Calculated properties

With DFT-LDA, we obtain for Co3AlCu3 in Imm2 (remark: doubtful: it includes the strain energy of another functional's geometry) a formation energy of 0.04 eV/atom. With hybrid DFT (HSE06), we obtain for Ag2 Li1 S3 Se1 V1 in Cm a formation energy of -0.73 eV/atom.